First-principles data

Task: estimate the binary-encounter-Bethe (BEB) theory on G0W0 levels//ωB97X-D3(BJ) result for gaseous ZrF2(NH2) (name: amidodifluorozirconium) (remark: not checked against measurements).
Answer: peak total electron-impact ionization cross section 9.83 Å² and electron energy at the peak of the ionization cross section 88 eV